Calculated properties

At the GGA-PBEsol level, randomly placed Ti atoms on Zr sites in ZrN (Fm-3m) (12.0 per 100 lattice sites, or 24% of the Zr sites) shows a typical d$_{NN}$(Ti–Ti) of 3.09 Å, a typical separation of Ti from its nearest Zr neighbour of 3.11 Å, a typical separation of Ti from its nearest N neighbour of 2.15 Å, a typical d$_{NN}$(Zr–Zr) of 3.14 Å, a typical separation of Zr from its nearest N neighbour of 2.22 Å and a typical d$_{NN}$(N–N) of 3.08 Å.